First-principles data

r2SCAN+rVV10 run on C16H20CuN14 [P-1, #2] finished: volume per atom = 9 Å³ per atom
r²SCAN run on ordered Zr0.5Ti0.5O2 [C2/m, #12] finished: Bader partial charge averaged over Zr sites = 2.67 e, Bader partial charge averaged over Ti sites = 2.35 e, Bader partial charge averaged over O sites = -1.25 e
r²SCAN run on scandium nickel germanide (ScNi4Ge2) [P4_2/mnm, #136] finished: real part of the dielectric function at 633 nm = -6.8, absorptive part ε2 of the complex permittivity for 633 nm light = 19
r2SCAN+rVV10 run on C14H8Cl4N2OS [P-1, #2] finished: distance to the convex hull = 272 meV atom⁻¹, cohesive energy = 5.02 eV/atom, calculated density = 1.75 g/cm^3
r²SCAN run on La2AgAl6Si4 [R-3m] finished: volume per atom = 21 Å³ per atom
r²SCAN run on hafnium zirconium nitride (Hf6Zr2N) [Fm-3m, #225] finished: reflectance at a wavelength of 450 nm = 47 %, reflectance at a wavelength of 550 nm = 58 %, reflectance at a wavelength of 633 nm = 59 %, reflectance at a wavelength of 650 nm = 60 %
r2SCAN+U shifted to the HSE06 gap run on niobium molybdenum oxide (NbMo2O6) [P4_2nm, #102] finished: theoretical onset–gap separation (E_onset − E_gap) = 0.27 eV, E_onset (direct absorption, α = 10/μm) = 1.48 eV, ideal solar cell efficiency for a 0.5 μm thick absorber with direct absorption only = 23.6 %
r²SCAN run on cerium gallium chloride (Ce3Ga4Cl) [I4/mcm, #140] finished: absorptive part of the interband relative permittivity at 3 eV = 12, absorptive part of the interband relative permittivity at 5 eV = 8.2